Q: What does r2SCAN give for KLiHgSe2 (I-4m2)?
A: The electron effective mass is 0.16 m_e.

Task: estimate the PBEsol result for SrCa2Bi2 (P-3m1).
Answer: electron effective mass 0.11 m_e

Task: estimate the vdW-DF2 result for NaLi2N9 (C2/m).
Answer: electron effective mass 1.44 m_e

Q: What does r2SCAN+D3(BJ)-ATM give for ordered CuIn0.5Ga0.5Te2 (I-42m) (remark: doubtful)?
A: The electron effective mass is 0.16 m_e.